{"formula": "Ni6In2N", "sg": "Fm-3m", "xc": "SevenNet-0 (machine-learned potential)", "ΔEf [eV per atom]": -0.10}
{"formula": "Zn8Se3Te5", "sg": "Cm, monoclinic", "xc": "HSE06", "remark": "doubtful: it includes the strain energy of another functional's geometry", "ΔEf [eV per atom]": -0.68}